DFT results

[transition-state theory on r²SCAN+rVV10] amorphous SiO2 with 4.1 OH/nm², Mo(CO)6 adsorbed on a full inhibitor layer of 2,2,6,6-tetramethyl-3,5-heptanedione (enol) (bound by Hthd + OH* → C11H19O2* + H2O; 1.4 per nm²), less one molecule per cell,, 1.45 nm² cell (remark: not checked against measurements; one patch of a glass that a learned potential made; the slab has a lower form; with estimated vibrations): activation energy for molecular desorption from the Arrhenius equation at 250 °C = 0.73 eV, log10 of the pre-exponential for desorption of the adsorbed molecule without reaction, in s⁻¹, at 250 °C = 16.4, log10 of the rate constant for non-dissociative desorption in s⁻¹ at 150 °C = 7.7, log10 of the rate constant for non-dissociative desorption in s⁻¹ at 250 °C = 9.4, log10 of the rate constant for non-dissociative desorption in s⁻¹ at 350 °C = 10.5